Calculations on P substituting for Ag in AgAlTe2 [I-42d] (1 in 8) with HSEsol yield a theoretical widest gap near the Fermi level of 1.468 eV and a theoretical gap between filled and empty levels of 1.468 eV. In experiments on undoped AgAlTe2 (chalcopyrite, I-42d), the band gap is 2.35 eV. With HSE06, we obtain for a (0 1 0)-oriented surface of Y-Pt-In compound YPt₂In [P2₁/m] (film thickness 8.7 Å) a theoretical band gap of 0.0 eV. Calculations on a neutral Te vacancy in a sheet of Ti2SiAsTe2 (24-atom cell) with r2SCAN+rVV10 yield a density of states within about 0.4 eV of the Fermi level of 0.455 states/eV per atom. With HSE06, we obtain for the (0 0 1) pyrite-type SiN₂ surface (film thickness 4.4 Å) a share of 589 nm light that the free film absorbs of 0.000 % and a share of 193 nm light that the free film absorbs of 3.465 %. Calculations on a neutral V_Pb center (site 1 of 2) in lithium aluminum lead oxide LiAlPb₂O₆ [R3] (40-atom cell, μi = μi(pure element)) with r2SCAN yield a formation energy of 8.3 eV. Calculations on the (0 1 0) Sc₄CN surface [C2/m] (film thickness 8.1 Å) with r2SCAN yield a density of states within about 0.2 eV of the Fermi level of 0.881 states/eV per atom. Calculations on a neutral V_C center in LaRbSiC₄N₈ [I4̄] (supercell size: 30 atoms) with AM05 yield a theoretical gap between filled and empty levels of 0.843 eV. With HSE06, we obtain for a Re_Pd center in Pd-In compound Pd₂In₃ [P3̄m1] (1 in every 12 substituted) (remark: doubtful: it includes the strain energy of another functional's geometry) a substitution energy of 3.2 eV.